DFT results

- fluorinated α-Al2O3(0001), with 15.3 F per nm², reaction Al* + 3 F* + 2 H2O(g) → Al vacancy + AlF(OH)2(g) + 2 HF(g) at a top Al atom (originally bonded to 3 O and 3 F), 1.37 nm² cell: RPBE//r2SCAN+rVV10 (remark: r2SCAN+rVV10 missed its lab check on which materials etch) ΔE_rxn per atom removed (overall reaction) 3.40 eV
- SnF4(001), reaction Sn* + 4 F* + Ga(NMe2)3(g) → Sn vacancy + SnF3(NMe2)(g) + GaF(NMe2)2(g) at a top Sn atom (originally bonded to 6 F), 1.65 nm² cell: RPBE//r2SCAN+rVV10 (remark: r2SCAN+rVV10 missed its lab check on which materials etch) ΔE_rxn per atom removed (overall reaction) 0.95 eV
- amorphous HfO2 surface with an F coverage of 6.7 nm⁻², reaction Hf* + 4 F* + 2 Sn(acac)2(g) → Hf vacancy + HfF2(acac)2(g) + 2 SnF(acac)(g) at a top Hf atom (originally bonded to 5 F and 1 O), periodic surface cell, 1.19 nm² in area: RPBE//r2SCAN+rVV10 (remark: r2SCAN+rVV10 missed its lab check on which materials etch; one patch of a glass that a learned potential made; the surface is metastable, as it has a lower form) ΔE_rxn per atom removed (overall reaction) 0.57 eV
- (10-10)-oriented LaCl3 surface, reaction La* + 3 Cl* + HI(g) → La vacancy + LaCl2I(g) + HCl(g) at a top La atom (originally bonded to 8 Cl), periodic surface cell, 1.96 nm² in area: rev-vdW-DF2//r2SCAN+rVV10 (remark: r2SCAN+rVV10 missed its lab check on which materials etch) ΔE_rxn per atom removed (overall reaction) 4.57 eV
- fivefold site on the (100) surface of ScF3, reaction Sc* + 3 F* + 2 Sn(acac)2(g) → Sc vacancy + ScF(acac)2(g) + 2 SnF(acac)(g) at a top Sc atom (originally bonded to 5 F), periodic surface cell, 1.62 nm² in area: HSE06-D3(BJ)//r2SCAN+rVV10 (remark: r2SCAN+rVV10 missed its lab check on which materials etch; the vacancy's form may be peculiar to r2SCAN+rVV10) ΔE_rxn per atom removed (overall reaction) 4.14 eV
- CuCl2 bulk phase (C2/m), etch reaction CuCl2(s) + 2 C2H6(g) → Cu(C2H5)2(g) + 2 HCl(g): r2SCAN+rVV10 ΔE_rxn per atom removed (overall reaction) 5.07 eV
- amorphous HfF4, reaction Hf* + 4 F* + 4 Hhfac(g) → Hf vacancy + Hf(hfac)4(g) + 4 HF(g) at a top Hf atom (originally bonded to 6 F), periodic surface cell, 1.39 nm² in area: rev-vdW-DF2//r2SCAN+rVV10 (remark: r2SCAN+rVV10 missed its lab check on which materials etch; one site of one small amorphous model) ΔE_rxn per atom removed (overall reaction) 1.93 eV
- δ-ZnCl2(100), reaction Zn* + 2 Cl* + 2 PMe3(g) → Zn vacancy + ZnCl2(PMe3)2(g) at a top Zn atom (originally bonded to 4 Cl), 1.82 nm² cell: RPBE//r2SCAN+rVV10 (remark: not checked against measurements) ΔE_rxn per atom removed (overall reaction) -0.07 eV